First-principles data

| crystal | space group | case | functional | remark | result |
|---|---|---|---|---|---|
| gas-phase protolysis TiCpCl3 + HI → TiCl3I + CpH | - | - | PW6B95-D3(BJ)//ωB97X-D3(BJ) | the same calculation in ωB97M-V missed its lab check on transition metals' reaction enthalpies | enthalpy change of the reaction at 298 K 46.1 kJ mol⁻¹ |
| 4H-silicon carbide | - | rhenium on the silicon site (ReSi), 4H polytype, charge +2, spin 1/2, on the quasi-cubic site of Si, about C1 symmetry, nucleus: C with 3 Si at 1.92 to 1.96 Å and 1 Re at 1.95 Å, 1.95 Å from the atom with the most spin | DD-PBE0 on HSE06 geometries | - | ¹³C isotropic hyperfine parameter a_iso -14.2 MHz; dipolar part of the ¹³C hyperfine interaction, (A∥ − A_iso)/2 3.54 MHz; ∫(ρ↑ − ρ↓) dV over the atom's Voronoi cell 0.029 electrons |
| MgZnO2:In (space group Pmc2₁) with In substituting 6.25% of Mg, [In_Mg] = 1.3×10²¹ cm⁻³ | - | ordered alloy, periodic array of neutral dopants, at the undoped r2SCAN lattice, no spin-orbit coupling | r2SCAN | not checked against measurements | E_F − E_C (undoped host with the same number of electrons in jellium) 1.101 eV |
| indium phosphide (InP) | F-43m, cubic | In-site As in the core of the 90° In-core Shockley partial, Burgers vector 1/6⟨112⟩, line along ⟨110⟩, glide plane (111), core structure: glide set, with the double-period reconstruction, one defect per 16.7 Å of line | HSE06 on r2SCAN geometries | not checked against measurements | thermodynamically stable defect charge state at the core, E_F at 64% of the band gap above the VBM 2 e; ground-state charge of the defect in bulk material away from the dislocation, Fermi level 64% of the gap above the valence band edge 1 e; charge transition level ε(+2/+1) in the bulk, relative to the VBM 0.63 eV; charge transition level ε(+1/0) in the bulk, relative to the VBM 0.91 eV |